DFT results

crystal & case & theory & remark & quadrupole coupling C_Q of ¹⁷O [MHz] & field-gradient asymmetry η \\
\hline
a-InGaZnO$_{4}$ model prepared by cooling at 270 K/ps & O atom (bonded to 1 In and 2 Ga; to 1 In, 1 Ga and 1 Zn without the defect; 2.35 Å from the defect) at an O vacancy holding two H (charge +2; as one H on metal and a hydroxyl; the missing O was bonded to 2 In and 2 Zn; nearest metals Zn at 1.7 Å, Zn at 1.9 Å, In at 2.9 Å, In at 3.4 Å and Ga at 3.5 Å) & r2SCAN meta-GGA & such values missed their lab check; a learned potential made the glass; includes a lasting rearrangement of the glass & 5.62 & 0.73 \\